{"formula": "W2BeB", "sg": "Amm2, orthorhombic", "xc": "DFT-r2SCAN", "remark": "−1.34 eV on another face", "adsorption energy of NH3 by r2SCAN [eV]": -1.09}